Calculated properties

r²SCAN predicts that tetragonal Al2TeSe4 [I4/m, tetragonal] has a lattice constant a of 7.686 angstrom, a c of 6.365 angstrom, a mass per unit volume of 4.393 g cm⁻³, a mean NN distance of 2.473 angstrom, a shortest Te nearest-neighbour distance of 2.840 angstrom and a longest Te–neighbour distance in the first coordination sphere of 2.840 angstrom.
DD-RSH-CAM predicts that rhombohedral ordered CaSe0.5Te0.5 [R-3m, rhombohedral] has a calculated E_gap of 2.8 eV.